Computed values

Crystal; Symmetry; System; Functional; Remark; Largest atomic shift in the host crystal [Å]
MgZn7SSe7; Cm; neutral Mg interstitial, 32-atom cell; PBEsol; -; 2.521
CoAl5; I4/mcm; neutral cobalt self-interstitial, 24-atom simulation cell; r2SCAN; -; 0.098
ordered Sn0.0625Ge0.125Si0.8125; P-42m; neutral interstitial oxygen, 32-atom simulation cell; PBEsol; -; 0.388
KLiRhF6; P312; neutral F interstitial, 27-atom cell; r2SCAN; -; 1.347
Ca3As2P; P-62m; neutral antisite arsenic on the phosphorus sublattice, 36-atom simulation cell; r2SCAN; -; 0.055
InGaAlP3; P1; neutral P interstitial, 24-atom cell; r2SCAN; -; 1.095
Ag8Ga; I4/mmm; neutral interstitial hydrogen, 27-atom simulation cell; r2SCAN; -; 0.055
Ca2Ir2GaSi; P4mm; neutral interstitial oxygen, 24-atom simulation cell; r2SCAN; -; 0.216
ThRuSi3; I4mm; neutral interstitial hydrogen, 25-atom simulation cell; r2SCAN; -; 0.119
YbPtSb; F-43m; neutral N interstitial, 24-atom cell; r2SCAN; -; 0.440
MgCd6Te7; Imm2; neutral magnesium self-interstitial, 28-atom simulation cell; r2SCAN; -; 1.977
Zr2Ti2NbN5; R3m; neutral antisite zirconium on the niobium sublattice, 40-atom simulation cell; r2SCAN; doubtful: the cells may differ in a second way, such as a distortion that only some of them made, so their differences needn't come from the stated change; 0.123
Ti6N; P-31m; neutral Ti interstitial, 28-atom cell; r2SCAN; -; 0.479
ordered Y3Sc0.5Ga0.5N4; P2/m; neutral nitrogen self-interstitial, 32-atom simulation cell; r2SCAN; -; 0.600
ordered ZrPdAgIn0.5Al0.5; P-4m2; neutral antisite indium on the palladium sublattice, 32-atom simulation cell; r2SCAN; -; 0.117
YbRhIn5; P4/mmm; neutral interstitial carbon, 28-atom simulation cell; r2SCAN; -; 0.060
Sn5Se4; P21/c; neutral selenium self-interstitial, 36-atom simulation cell; PBEsol; -; 0.746
La3Rh2Pt7; C2/m; neutral rhodium self-interstitial, 36-atom simulation cell; r2SCAN; -; 1.364
RuIrO4; Cmmm; neutral interstitial carbon, 24-atom simulation cell; r2SCAN; -; 0.902
orthorhombic strontium digermanide; -; neutral interstitial argon, 24-atom simulation cell; PBEsol; -; 1.866
BaCuZn2; R-3m; neutral Zn interstitial, 32-atom cell; r2SCAN; -; 1.084
La3GaO; P4/mmm; neutral interstitial hydrogen, 25-atom simulation cell; r2SCAN; -; 0.113
SrSnS2F; P4/nmm; neutral antisite sulfur on the tin sublattice, 40-atom simulation cell; r2SCAN; -; 0.216
filled skutterudite ThFe4P12; -; neutral interstitial lithium, 34-atom simulation cell; PBEsol; -; 0.286
AuAg12Sn6; R-3; neutral interstitial oxygen, 38-atom simulation cell; r2SCAN; -; 0.384
ordered In0.2Ga0.2Al0.6Sb; Imm2; neutral antimony self-interstitial, 50-atom simulation cell; r2SCAN; -; 2.038
AuAl7; Fm-3m; neutral C interstitial, 64-atom cell; r2SCAN; -; 0.070
AlBNP; Pmc21; neutral antisite boron on the aluminum sublattice, 64-atom simulation cell; r2SCAN; -; 0.266
TaIrSi; Pnma; neutral vacant tantalum site, 24-atom simulation cell; r2SCAN; -; 0.150
LaY2In6; P6/mmm; neutral yttrium self-interstitial, 27-atom simulation cell; r2SCAN; -; 1.199
CaRu2Zn2B; P4/mmm; neutral vacant ruthenium site, 24-atom simulation cell; r2SCAN; -; 0.147
Ba3Cr2S6; R-3c; neutral barium self-interstitial, 44-atom simulation cell; r2SCAN; not the ground state; 0.950